Calculated properties

Within DD-r2SCAN, a N interstitial in monoclinic HfO2 (P2_1/c, monoclinic) (net spin 0 μB at charge +1 and 1 μB at charge 0, in a metastable form at charge 0) (remark: depends on the cell's size; the carrier changes its orbital on the way; from an extrapolated curve; such barriers missed their lab check, and real ones can be far lower) is found to have a classical capture barrier from the configuration-coordinate curves (electron capture at charge +1) of 0.03 eV and a Marcus capture barrier (electron capture at charge +1) of 0.05 eV.